First-principles data

With LAK on r²SCAN geometries, we obtain for a Zn atom (bonded to 3 O; 3.79 Å from the defect) at interstitial H (charge -1; as H on metal; nearest metals Ga at 1.6 Å, Zn at 2.1 Å, Zn at 2.8 Å, Ga at 2.9 Å and Zn at 3.5 Å) in amorphous GaZnO_x (Ga/Zn = 2/1) (remark: such values missed their lab check; a learned potential made the glass; usually not the lowest form at this charge; includes a lasting rearrangement of the glass) a quadrupole coupling C_Q of ⁶⁷Zn of 60.0 MHz. With DFT (r2SCAN), we obtain for a Zn atom (bonded to 4 O; 3.56 Å from the defect) at an O vacancy holding two H (charge 0; as two H on metals; the missing O was bonded to 1 Ga and 3 Zn; nearest metals Ga at 1.6 Å, Zn at 2.1 Å, Zn at 2.2 Å, Zn at 3.0 Å and Zn at 3.5 Å) in amorphous Ga-Zn oxide (Ga:Zn = 1:5) (remark: such values missed their lab check; a learned potential made the glass; includes a lasting rearrangement of the glass) a quadrupole coupling C_Q of ⁶⁷Zn of 17.1 MHz and a field-gradient asymmetry η of 0.52. Calculations on a Zn atom (bonded to 5 O; to 4 O without the defect; 3.96 Å from the defect) at an O vacancy (charge 0; the missing O was bonded to 1 In and 3 Zn; nearest metals Zn at 1.5 Å, Zn at 1.7 Å, Zn at 1.8 Å, In at 2.8 Å and In at 2.9 Å) in amorphous In-Zn oxide (In:Zn = 1:2) with LAK on r²SCAN geometries (remark: such values missed their lab check; a learned potential made the glass) yield a quadrupole coupling C_Q of ⁶⁷Zn of -21.5 MHz. Calculations on a Zn atom (bonded to 4 O; 3.56 Å from the defect) at an O vacancy holding two H (charge +2; as one H on metal and a hydroxyl; the missing O was bonded to 2 Ga and 1 Zn; nearest metals Ga at 1.9 Å, Ga at 1.9 Å, Ga at 2.9 Å, Zn at 3.0 Å and Zn at 3.3 Å) in amorphous Ga-Zn oxide (Ga:Zn = 1:2) with DFT (r2SCAN) (remark: such values missed their lab check; a learned potential made the glass) yield a quadrupole coupling C_Q of ⁶⁷Zn of 26.3 MHz and a field-gradient asymmetry η of 0.88. With LAK on r²SCAN geometries, we obtain for a Zn atom (bonded to 4 O; 2.32 Å from the defect) at two interstitial H from a split H2 (charge 0; as one H on metal and a hydroxyl; the metals nearest to either H are Zn at 1.7 Å, Zn at 1.7 Å, Zn at 2.3 Å, Zn at 2.4 Å and Zn at 2.6 Å) in amorphous InZnO_x (In/Zn = 1/5) (remark: such values missed their lab check; a learned potential made the glass) a quadrupole coupling C_Q of ⁶⁷Zn of -16.2 MHz. With DFT (r2SCAN), we obtain for a Zn atom (neighbours O at 1.95, 1.97, 2.03 and 2.07 Å; nearest metal Zn at 2.88 Å; 2.66 Å from the defect) at interstitial H (charge +1; as a hydroxyl; nearest metals In at 2.6 Å, Zn at 2.7 Å, In at 2.7 Å, Ga at 2.7 Å and In at 3.0 Å) in amorphous In-Ga-Zn-O (In:Ga:Zn = 2:1:2) (remark: such values missed their lab check; a learned potential made the glass) a quadrupole coupling C_Q of ⁶⁷Zn of 30.9 MHz and a field-gradient asymmetry η of 0.64. With DFT (r2SCAN), we obtain for a Zn atom (bonded to 4 O at 1.94 to 2.04 Å) in amorphous In-Ga-Zn oxide (In:Ga:Zn = 1:3:6) (defect-free, quenched sample 7) (remark: such values missed their lab check; a learned potential made the glass) a quadrupole coupling C_Q of ⁶⁷Zn of 22.4 MHz and a field-gradient asymmetry η of 0.72.